formula	system	theory	remark	result
O diffusion along the coincidence interface of Ir(111) with β-Si3N4(0001)	matched at 25:3 surface cells, rotated by 30°, Si3N4 strained by 3.2% and 3.2%	r2SCAN meta-GGA	this method missed its lab check; an idealized interface; metastable, as the host can rebuild around the defect; some host atoms leave their sites in the lowest form	segregation energy, E_seg, with respect to the most stable bulk site in Ir (negative for attraction) -3.92 eV
H solute at the fcc Ir Σ3 (112)[1-10] STGB	1.38 solute atoms/nm²	RPBE	the same calculation in r2SCAN missed its lab check	impurity segregation energy at its preferred segregation site, relative to its preferred site in bulk iridium (negative if bound) -0.62 eV